First-principles data

Compound	Space group	Case	Theory	Remark	Work function [eV]
LaPtPdAl2	P4/nmm	(100) surface, 4.4 Å film	optB88-vdW	-	3.02
TiRu5Si4(101) slab	P4/mmm	5.8 Å film	HISS	-	4.12
Mg4PdAl	-	(100) film, about 10 Å thick, with Cd for the outermost Mg	DFT (r2SCAN)	-	4.14
Sc2AsSe(11-20) slab	R-3m	7.6 Å film	r²SCAN+SOC	-	3.51
Hf2S(10-11) slab	P63/mmc	11.2 Å film	TASK	-	3.78
IrNi(001) slab	I41/amd	11.2 Å film	DFT (r2SCAN)	-	5.38
RhZn	-	(110) film, about 10 Å thick, with Au for the outermost Rh	hybrid DFT (HSE06)	-	4.89
ZrCu3	P63/mmc	(0001) surface, 10.4 Å film	DFT-PBEsol	-	4.29
Sr2CaMg3(110) slab	P4/mmm	11.5 Å film	r²SCAN+rVV10	-	2.96
Hf2Au3	I4/mmm	(110) surface, 7.3 Å film	DFT (r2SCAN)	-	4.39
V6Mo2Mn	C2/m	(001) surface, 12.6 Å film	DFT (r2SCAN)	-	3.57
W2B(101) slab	I4/mcm	3.6 Å film	DFT-PBEsol	-	4.14
Y4PdAg2Ga	R-3m	(10-10) surface, 4.3 Å film	DFT-PBEsol	-	3.17
PdSn	-	(110) film, about 10 Å thick	BEEF-vdW	-	4.57
Ag2In	Pnma	(001) surface, 13.2 Å film	HISS	-	4.20
Ta5Pd(100) slab	Cmmm	9.2 Å film	DFT-PBEsol	-	4.63
LaPd4Sn2(100) slab	P42/mnm	8.0 Å film	WC	-	3.67
Hf2Ti2VSe10	-	As_Se (next to 1 Hf and 2 Ti) in a sheet, 10% As	hybrid DFT (HSE06)	doubtful	5.68
BaMg2Au	-	(001) film, about 13 Å thick (on the ordered crystal's own axes), with Cd for the outermost Mg	DFT (r2SCAN)	-	3.41
TiV2	I4/mmm	(110) surface, 6.4 Å film	r²SCAN+D3(BJ)-ATM	-	4.75
Zr3Co2Cu3	P-62m	(10-10) surface, 5.7 Å film	hybrid DFT (HSE06)	-	3.74
Ru5Ni2(11-20) slab	R-3m	5.3 Å film	hybrid DFT (HSE06)	-	4.58
Pd8Au	I4/mmm	(100) surface, 8.3 Å film	WC	-	4.67
YPd2Zn4	P42/mnm	(100) surface, 11.0 Å film	DFT (r2SCAN)	-	4.11